rev-vdW-DF2 predicts that CH2 on C6H6-precovered Mo(110) (1.7 C6H6/nm²) (1.75 nm² cell) has a shortest bond from adsorbate C to surface Mo of 2.19 Å, a shortest bond from adsorbate H to surface Mo of 2.00 Å and a longest C-H bond length within the adsorbate of 1.17 Å.